Simulation summary

## KNi8Be4P3 (P4/mmm, No. 123)
r²SCAN results
remark: the magnetic order is undecided
magnetization M: 0.04 μB/atom

## Ta9As2S6 (P-62m, No. 189)
r²SCAN results
magnetization M: 0.00 μB/atom

## Mg10Ni5Sc4O21 (C2/m, No. 12)
HSE results
magnetization M: 0.00 μB/atom

## Hg2InGaAl2S8 (P-4, No. 81)
HSE06+D3 results
magnetization M: 0.00 μB/atom

## potassium dititanate (C2/m, No. 12)
HSE results
magnetization M: 0.00 μB/atom

## cadmium thioaluminate (P-3m1, No. 164)
r²SCAN+rVV10 results
magnetization M: 0.00 μB/atom

## Ca2Hf2Al6C7 (P-3m1, No. 164)
r²SCAN results
magnetization M: 0.00 μB/atom

## Na2BiNbO6 (R-3, No. 148)
r²SCAN results
magnetization M: 0.00 μB/atom

## Ni43Au14Al2 (P-3, No. 147)
r²SCAN results
remark: the magnetic order is undecided
magnetization M: 0.52 μB/atom

## TaPt9Sn2 (P-3m1)
r²SCAN results
magnetization M: 0.00 μB/atom

## NiCo3Te8 (P2/m, No. 10)
r²SCAN results
magnetization M: 0.00 μB/atom

## MgPt (P2_13, No. 198)
r²SCAN results
magnetization M: 0.00 μB/atom